## olivine MgFeSiO4
r2SCAN+U results
rms atomic displacement of magnesium per Cartesian direction at 0 K: 0.051 Å
rms atomic displacement of iron per Cartesian direction at 0 K: 0.042 Å
rms atomic displacement of silicon per Cartesian direction at 0 K: 0.040 Å
rms atomic displacement of oxygen per Cartesian direction at 0 K: 0.054 Å

## Sr2SnSeS3 in Ama2, #40, p-type carriers
HSE06 with spin–orbit coupling results
S at carrier concentration 1e+18 cm⁻³ and T = 600 K: 677 uV/K
S at carrier concentration 1e+19 cm⁻³ and T = 600 K: 479 uV/K
S at carrier concentration 1e+20 cm⁻³ and T = 600 K: 284 uV/K
S at carrier concentration 1e+21 cm⁻³ and T = 600 K: 106 uV/K

## C12H8Cl2N2Pb in C2/c, #15
r2SCAN+rVV10 results
maximum phonon frequency: 3166 cm⁻¹

## Sr3LaTa3O12 in R3m, #160, electrons in the conduction band
HSE06 with spin–orbit coupling results
S at carrier concentration 1e+18 cm⁻³ and T = 900 K: -727 uV/K
S at carrier concentration 1e+19 cm⁻³ and T = 900 K: -529 uV/K
S at carrier concentration 1e+20 cm⁻³ and T = 900 K: -334 uV/K
S at carrier concentration 1e+21 cm⁻³ and T = 900 K: -159 uV/K